Calculated properties

Formula	Space group	System	Functional	Remark	Result
CrHfP	-	(001) slab, ca. 8 Å thick, outermost hafnium exchanged for zirconium	HSE06	-	WF 3.72 eV
Zr$_{2}$O	P4$_{2}$/mnm, tetragonal	(001) surface plane, 8.1-Å-thick slab	HSE12s	-	WF 3.32 eV
NbTa$_{11}$	Cmmm, orthorhombic	(010) surface plane, 13.9-Å-thick slab	rev-vdW-DF2	doubtful: it includes the strain energy of another functional's geometry	surface energy σ 2.70 J m⁻²
AlRuMo	I4mm, tetragonal	-	PBEsol	-	lowest optical-branch frequency at the BZ center (negative for an imaginary mode) 241.6 cm^-1
V$_{8}$Ta$_{3}$Ti	P3m1, trigonal	neutral Ta monovacancy (next to 1 Ta, 3 Ti and 12 V), 36-atom supercell	r2SCAN	-	electronic density of states near the Fermi level (within about 0.4 eV) 1.152 states/eV per atom
SnMgO$_{2}$	Pmm2, orthorhombic	Ge-on-Sn substitution (site 1 of 2), substitution level 1/6	TPSS	doubtful: it includes the strain energy of another functional's geometry	substitutional energy 0.77 eV
Pt$_{7}$CaSr$_{2}$Si$_{2}$	C2/m, monoclinic	neutral Sr monovacancy, 36-atom supercell, referenced to the pure elements	r2SCAN	doubtful	defect formation energy 2.62 eV
Zr3Co4Ge2Si2	Immm	neutral Co-on-Ge antisite, 33-atom cell	r2SCAN	-	average nearest-neighbor outward relaxation at the defect site -0.068 Å; maximum change in position of a host atom 0.141 Å